Computed values

When CPdTi3 [Cmcm, No. 63] is calculated with DFT-r2SCAN, the mean Bader basin volume (Ti) is 10.8 Å³, the mean Bader basin volume (Pd) is 24.8 Å³ and the mean Bader basin volume (C) is 13.5 Å³. When Cs2P2Se6Sn [P21/c, No. 14] is calculated with r2SCAN+rVV10, the mean Bader basin volume (Cs) is 39.4 Å³, the mean Bader basin volume (Sn) is 29.3 Å³, the mean Bader basin volume (P) is 14.6 Å³ and the mean Bader basin volume (Se) is 36.9 Å³. When AgLi3Np2S6 [C2/m, No. 12] is calculated with DFT-r2SCAN, the mean Bader basin volume (Li) is 3.9 Å³, the mean Bader basin volume (Ag) is 18.4 Å³, the mean Bader basin volume (Np) is 18.9 Å³ and the mean Bader basin volume (S) is 28.9 Å³. We ran DFT-r2SCAN on AgMgO8S2 [C2/m, No. 12] and found that its mean Bader basin volume (Ag) is 15.9 Å³, its mean Bader basin volume (Mg) is 4.7 Å³, its mean Bader basin volume (S) is 3.5 Å³ and its mean Bader basin volume (O) is 14.8 Å³.